Within HSEsol, Ag7CuAl7BTe16 (P2) is found to have a net moment of 0.00 μB per atom.